Simulation summary

| Compound | Method | Remark | Result |
|---|---|---|---|
| Si3Ge(112) [diamond structure (110)]/MgGeP2(110) junction | r2SCAN+rVV10 with HSE06 band edges | not checked against measurements | hole barrier from Si3Ge into MgGeP2 1.03 eV; electron barrier from MgGeP2 into Si3Ge -0.23 eV |
| MoOs on amorphous ZrO2 | r2SCAN | a learned potential made the glass; this method failed a lab check: effective work function on HfO₂ | metal gate effective work function 4.161 eV |
| Pnma TiB(101) on Pnma BaI2(001) | r2SCAN+rVV10 | this method failed a lab check: work of separation | work per unit area to separate the interface into two free surfaces 0.81 J m⁻² |
| film of Pd(111) on V-terminated V2AlC(0001) | r2SCAN+rVV10 | - | interlayer distance at the interface 2.13 Å |
| amorphous B0.6Al0.4O1.5 on Si | r2SCAN with hybrid band edges | a learned potential made the glass; this method failed its lab check | conduction band offset (CBO, B0.6Al0.4O1.5 minus Si) 2.439 eV; valence band offset (VBO, barrier for holes from Si into B0.6Al0.4O1.5) 5.264 eV |
| P63/mcm Zr5Al3C(0001) on P63/mmc Be(0001) | r2SCAN+rVV10 | - | work per unit area to separate the interface into two free surfaces 3.34 J m⁻²; shortest nearest-neighbour distance across the interface 2.40 Å; ΔΦ (Zr5Al3C relative to Be) -1.21 eV |
| NiGe(001) contact to HoN(100) | r2SCAN+rVV10 with HSE06 band edges | this method failed a lab check: a barrier's change between two metals on one substrate; 4f levels left out | n-type Schottky barrier height -0.30 eV; p-type Schottky barrier height 1.13 eV |
| WSSe monolayer (Se side down) on a NiSi2(111) electrode | r2SCAN+rVV10 | - | unrelaxed work of adhesion 0.366 J m⁻²; equilibrium interlayer distance deq 3.251 Å; WF of the contact 4.548 eV; change in E_vac after adding the 2D layer 0.528 eV |